DFT results

Formula; Symmetry; Case; Theory; Remark; Result; measured
Mo₂HfSi₆(001) surface; C222; slab thickness = 6.5 Å; PBEsol; -; work function 4.3 eV; -
CuAl₂; P3̄m1; biaxially strained by +2% in the (0001) plane ({111} in cubic notation); PBEsol; doubtful; density of states within about 0.4 eV of the Fermi energy 0.302 states/eV per atom; -
Al₂AgCuSe₄; I4̄; -; PBE+D3(BJ); -; B_0 64 GPa; -
chalcopyrite MgSiN₂(110) surface; -; slab thickness = 4.9 Å; MACE-MPA-0+D3(BJ) (machine-learned potential); -; surface formation energy 2.7 J/m2; -
Hf2S2TeSe; -; sheet; PBE; doubtful: it includes the strain energy of another functional's geometry; ΔE_mix vs. isostructural 2D HfSSe and 2D HfSTe 0.829 meV per atom; -
Mg₂SeTe; Pmn2₁; neutral Mg vacancy (next to 1 Se and 3 Te), 32 atoms per supercell, pure elements as reference; r2SCAN; -; defect formation enthalpy ΔH_f 4.4 eV; -
In₈TeSSe₆; P3m1; neutral S-on-Se antisite (site 4 of 6), 48-atom simulation cell; r2SCAN+D3(BJ); -; "mean outward NN displacement Δr around the defect -0.058 Å; largest host-atom relaxation distance 0.060 Å"; -
Ga₃InTe₂SeS; -; 2D sheet; PBE+D3(BJ); doubtful: it includes the strain energy of another functional's geometry; formation energy per atom -0.3 eV/atom; -
WMoSi4; C2/m; (100) surface, 12.2 Å film; RPBE; -; calculated E_gap 0.0 eV; -
CsCl-type MoTa; -; -; PBE; -; "density of states within about 0.4 eV of the Fermi energy 0.719 states/eV per atom; G_Hill 78.45 GPa; Young's modulus E in the Hill approximation 211.3 GPa; mixing enthalpy (reference states: Mo and Ta, both in space group Im3̄m) -187.2 meV per atom; ν (Hill average) 0.347; longitudinal wave speed c_L in a polycrystal 4.948 km/s"; -
Al₅As₄Sb; I4̄; Te at the Sb position, 1 in every 4 substituted; PBEsol; doubtful; "net μ_spin per cell 0.012 Bohr magnetons; highest spin magnetic moment among all atomic sites 0.000 Bohr magnetons"; -
monoclinic HfO₂(010) surface; P2₁/c; slab thickness = 7.8 Å; HSE03; -; conduction band minimum below the vacuum level 1.8 eV; HfO2 (phase not stated): electron affinity = 2.7 eV